DFT results

| Crystal | Symmetry | System | Method | Hole effective mass (harmonic mean over directions) [mₑ] |
|---|---|---|---|---|
| GeI2 | R-3m | sheet, 3 layers | r²SCAN | 1.275 |
| Sr2CaP4 | Fdd2 | - | r²SCAN | 1.433 |